Computed values

Rh$_{3}$Zn$_{2}$Sb (No. 164)
functional: r2SCAN
DOS near E$_{F}$ (about ±0.2 eV): 0.519 states/eV per atom

Ca$_{2}$HfPbO$_{6}$ (No. 14)
functional: MACE-MPA-0 (machine-learned potential)
softest optical mode frequency at q = 0 (negative if unstable): 67.10 1/cm

Ti$_{3}$In$_{2}$(10$\bar{1}$1) surface (No. 166), slab thickness = 7.8 Å
functional: HISS
net magnetization: 0.81 μB per atom

Fe$_{3}$AlSi$_{2}$ (No. 123)
functional: r2SCAN
formation energy from the elements: -0.28 eV per atom

Au3NbTe4 (P-43m), Cd substituting for Au, 1 in 12
functional: PBEsol
remark: doubtful: the moment doesn't fit the electron count, so bands are partly filled on this k-mesh
total magnetization of the cell: 0.507 μB
maximum atom-resolved spin moment: 0.156 μB

Zr$_{3}$TiB$_{2}$ (No. 8)
functional: SevenNet-l3i5 (machine-learned potential)
formation energy from the elements: -0.44 eV per atom

Ti$_{3}$In, slab cut parallel to the (001) plane, thickness ≈ 10 Å, indexed as {10-10} in the underlying hexagonal cell, Ga substituted for the outermost In
functional: LDA
calculated VBM–CBM gap: 0.00 eV

Hf2AlN (R-3m), (11-20) surface, 6.3 Å film
functional: HSE06
calculated VBM–CBM gap: 0.00 eV

Sr$_{2}$RuRhSi$_{2}$ (No. 115), Ge-for-Si substitution (Ge$_{Si}$), 12.5% Ge doping
functional: PBEsol
lattice parameter a: 4.180 Å
lattice parameter c: 7.782 Å
average distance from the dopant site to its 4 nearest neighbors: 2.479 Å
relative variation of the volume per atom: 0.515 %

NiFe$_{2}$Se$_{4}$, slab cut parallel to the (001) plane, ~10 Å thick, outermost Se replaced by S
functional: PBEsol
DOS near E$_{F}$ (about ±0.2 eV): 0.904 states/eV per atom
spin polarization around the Fermi energy: -10.92 %
maximum atom-resolved spin moment: 1.908 μB

LaCo (No. 194), Ru-for-Co substitution (Ru$_{Co}$), site fraction 1/16
functional: PBEsol
substitutional energy: -0.10 eV

TaRhGe (No. 62)
functional: WC
remark: doubtful: it includes the strain energy of another functional's geometry
formation energy from the elements: -0.55 eV per atom

Pd$_{3}$NiGa$_{4}$ (No. 146), Zn-for-Ga substitution (Zn$_{Ga}$) (next to 6 Ga, 1 Ni and 6 Pd), 25% Zn doping
functional: HSE06
DOS near E$_{F}$ (about ±0.4 eV): 0.351 states/eV per atom

Ag$_{3}$VSSe$_{3}$ (No. 160), Cl-for-S substitution (Cl$_{S}$), site fraction 1/4
functional: PBEsol
total magnetization of the cell: 0.999 μB
maximum atom-resolved spin moment: 1.033 μB

HgGa4Sb4Te (R3m), As substituting for Sb (site 3 of 4), 1 in 16
functional: r2SCAN
lattice parameter a: 4.362 Å
lattice parameter c: 54.06 Å
average distance from the dopant site to its 4 nearest neighbors: 2.537 Å
relative variation of the volume per atom: -1.062 %

Tl$_{2}$WCl$_{4}$Br$_{2}$ (No. 12)
functional: MS0
DOS near E$_{F}$ (about ±0.2 eV): 1.114 states/eV per atom

Ir$_{3}$Pt (No. 123)
functional: r²SCAN+SOC
DOS near E$_{F}$ (about ±0.2 eV): 1.000 states/eV per atom
⟨v$_{F}$⟩: 4.789 10⁵ m/s

Pd$_{2}$Ni$_{2}$Zn$_{3}$(110) surface (No. 166), slab thickness = 10.5 Å
functional: r2SCAN
DOS near E$_{F}$ (about ±0.2 eV): 0.476 states/eV per atom

Cd$_{2}$SSe(010) surface (No. 59), slab thickness = 11.0 Å
functional: r2SCAN
ionization potential: 5.27 eV

Ga$_{3}$NPSb(010) surface (No. 8), slab thickness = 5.6 Å
functional: LDA
calculated direct band gap: 0.745 eV

Mn3N, (11-20) film, about 8 Å thick, with Ni for the outermost Mn
functional: PBEsol
remark: doubtful
DOS near E$_{F}$ (about ±0.2 eV): 0.942 states/eV per atom
spin polarization around the Fermi energy: -2.52 %
maximum atom-resolved spin moment: 1.222 μB

LuLi$_{3}$Ag$_{2}$ (No. 12)
functional: PBEsol
remark: doubtful: the cell and its end members may not have kept one structure
mixing energy relative to LuAg$_{5}$ and LuLi$_{5}$ in the C2/m structure: -100.1 meV atom⁻¹

YPdAs$_{2}$ (No. 12), Ni-for-Pd substitution (Ni$_{Pd}$), site fraction 1/8
functional: r2SCAN
remark: doubtful: the cells may differ in a second way, such as a distortion that only some of them made, so their differences needn't come from the stated change
lattice parameter a: 5.754 Å
b-axis lattice constant: 5.758 Å
lattice parameter c: 9.921 Å
average distance from the dopant site to its 8 nearest neighbors: 2.637 Å
relative variation of the volume per atom: -0.269 %

BaMgZn$_{2}$ (No. 166), Ag-for-Mg substitution (Ag$_{Mg}$), 25% Ag doping
functional: vdW-DF-C09
DOS near E$_{F}$ (about ±0.4 eV): 0.641 states/eV per atom